Computed values

Ge2La2Ni3PtSi2 [I212121] | DFT-r2SCAN | calculated band gap 0.00 eV
Ba2P2Sc [C2/c] | DFT-r2SCAN | density of states within about 0.4 eV of the Fermi level 0.593 states/eV per atom
Fe2Ir2O7 [Fd-3m] | DFT-PBEsol (remark: not the ground state) | density 8.921 g/cm³ | mean distance to the nearest neighbour 1.989 Å | lattice constant a 9.675 Å | mean distance from Fe to its 8 nearest neighbours 2.221 Å
Ti3S4Se2 [P3m1], neutral S vacancy (site 4 of 4), 36-atom cell | r2SCAN+D3(BJ) | density of states within about 0.4 eV of the Fermi level 0.439 states/eV per atom
CuHfPdPt [I-4m2], neutral Pd-on-Pt antisite, 32-atom simulation cell, with respect to the elemental phases | r2SCAN+SOC (remark: doubtful: it includes the strain energy of another functional's geometry) | formation energy 0.55 eV
BiYZr [P4/nmm], (1 0 0) surface, 4.3 Å thin film | MACE-MPA-0 (machine-learned potential) | surface energy 1.04 J/m²
C2NbTi [P4/mmm], neutral interstitial B, 32 atoms per supercell | DFT-r2SCAN | density of states within about 0.4 eV of the Fermi level 0.314 states/eV per atom
AgAu3La4 [Pm], Cd incorporated on the Ag sublattice, on 1 of 4 sublattice sites | r2SCAN+rVV10+SOC (remark: doubtful: it includes the strain energy of another functional's geometry) | substitution energy 0.06 eV